Computed values

## InNiSb [F-43m]
WC results
electronic density of states near the Fermi level (within about 0.2 eV): 0.375 states/eV per atom
⟨v<sub>F</sub>⟩: 7.432 10⁵ m/s

## orthorhombic NiSn [Pmmn]
AM05 results
electronic density of states near the Fermi level (within about 0.2 eV): 0.400 states/eV per atom
⟨v<sub>F</sub>⟩: 5.704 10⁵ m/s